{"formula": "triclinic Pb₆STe₅", "sg": "P1̄", "case": "antimony substitutional on lead (next to 1 S and 5 Te), sublattice concentration 1/12", "xc": "TASK", "theoretical widest gap near the Fermi level [eV]": 1.354, "theoretical gap between filled and empty levels [eV]": 0.000}
{"formula": "TaNb8", "sg": "I4/mmm", "xc": "SevenNet-l3i5 (machine-learned potential)", "lowest optical phonon at the zone centre (negative if imaginary) [cm⁻¹]": 87.46}
{"formula": "tetragonal Rh₂FeS₄", "sg": "I4₁/amd", "case": "neutral carbon in an interstitial position, 28-atom simulation cell", "xc": "mBEEF", "density of states within about 0.4 eV of the Fermi level [states/eV per atom]": 0.552}
{"formula": "monoclinic Pb₆SeS₃Te₂", "sg": "C2", "xc": "DFT-r2SCAN", "formation energy [eV/atom]": -0.6}